| formula | symmetry | case | functional | result |
|---|---|---|---|---|
| CaLaPdAg | Amm2 | - | HSE06 | theoretical band gap 0.00 eV |
| Nb6Mo | C2/m, no. 12 | - | r2SCAN+rVV10 | volume per atom 17.5 Å^3/atom |
| AgAl4 | I4/m, no. 87 | - | PBEsol | DOS near EF (about ±0.2 eV) 0.351 states/eV per atom |
| HfIn2Tl | I-4m2, no. 119 | - | r2SCAN | lowest optical phonon frequency at Γ (imaginary shown as negative) 49.38 cm-1 |
| LaSc2H3At6 | Cm, no. 8 | - | PET-MAD-S 1.6+D3(BJ) (machine-learned potential) | bulk modulus K 30 GPa |
| ScInAl2N4 | I-4, no. 82 | - | LDA | enthalpy of formation -1.32 eV/atom |
| Al4NP2Sb | P-4m2 | +1.6% biaxial strain in the (110) plane, other dimensions held | HSE06 | lowest optical phonon frequency at Γ (imaginary shown as negative) 74.37 cm-1 |
| GeS2 | I-42d, no. 122 | at p = 6 GPa | HSE06 | theoretical direct band gap 3.340 eV |